Computed values

| Compound | Space group | System | Functional | ¹⁷O quadrupolar coupling constant C$_{Q}$ [MHz] | net spin within the atom's Voronoi cell [electrons] |
|---|---|---|---|---|---|
| alpha-Al2O3 | R-3c | interstitial Ni, charge +3, spin 1/2, about Ci symmetry, nucleus: O with 4 Al at 1.89 to 2.09 Å and 1 Ni at 1.98 Å, 1.98 Å from the atom with the most spin, mean of 2 alike | r2SCAN on HSE06 geometries | 2.36 | 0.117 |